MEAM (force field) run on CoMn₅ in Pmmm finished: lowest optical phonon frequency at Γ (imaginary shown as negative) = -91.82 cm^-1
MACE-MPA-0 (machine-learned potential) run on Cu₄PbCaO₆ in Pmm2 finished: lowest optical phonon frequency at Γ (imaginary shown as negative) = 36.62 cm^-1
PET-OMat-S (machine-learned potential) run on AuScCd in P6̄2m finished: lowest optical phonon frequency at Γ (imaginary shown as negative) = 60.02 cm^-1
PET-MAD-S 1.6+D3(BJ) (machine-learned potential) run on C₂₈H₂₄N₂O₄S₄ in P1̄, P = 0.5 GPa finished: lowest optical phonon frequency at Γ (imaginary shown as negative) = 44.42 cm^-1
PET-OMat-S (machine-learned potential) run on Ru₅Cu₂Ag in Cm finished: lowest optical phonon frequency at Γ (imaginary shown as negative) = 74.12 cm^-1
hybrid DFT (HSE06) run on Ba₃GeAlSn₂ in Imm2 finished: lowest optical phonon frequency at Γ (imaginary shown as negative) = 39.86 cm^-1
PET-OMat-S (machine-learned potential) run on AgSnAs in C2 finished: lowest optical phonon frequency at Γ (imaginary shown as negative) = 29.74 cm^-1
EAM (force field) run on AuMo₄ in Fmmm finished: lowest optical phonon frequency at Γ (imaginary shown as negative) = 40.04 cm^-1
MACE-MPA-0 (machine-learned potential) run on In₄Pt₄Co₄Zr₃Hf in P4̄3m finished: lowest optical phonon frequency at Γ (imaginary shown as negative) = 39.42 cm^-1
PET-OMat-S (machine-learned potential) run on GaCu₂Fe in P4/mmm finished: lowest optical phonon frequency at Γ (imaginary shown as negative) = 151.5 cm^-1
PET-OMat-S (machine-learned potential) run on CrNi2AuN in P4/mmm (remark: not the ground state) finished: lowest optical phonon frequency at Γ (imaginary shown as negative) = 119.5 cm^-1
MACE-MPA-0 (machine-learned potential) run on MoNbC₂ in P6̄m2 finished: lowest optical phonon frequency at Γ (imaginary shown as negative) = 158.1 cm^-1